DFT results

According to MACE-MPA-0+D3(BJ) (machine-learned potential), Zn$_{2}$Ga$_{3}$AlO$_{8}$ (space group R-3m) (+1.8% shear strain between [1-100] and [0001]) has an energy relative to the unstrained cell of 0.731 meV/atom and a shear stress of 1.258 GPa.
At the r2SCAN meta-GGA level, Sc$_{3}$Ti$_{5}$N$_{8}$ (space group R-3m) (+2% uniaxial strain along [1-100], other dimensions held) shows a mean distance to the nearest neighbour of 2.152 Å, a shortest distance from Sc to its first shell of neighbours of 2.212 Å and a longest distance from Sc to its first shell of neighbours of 2.234 Å.